{"compound": "2H-SiC", "space_group": "P63mc", "system": "started as wurtzite", "method": "DFT-LDA", "energy per atom referenced to the R3m structure [meV per atom]": 3.02}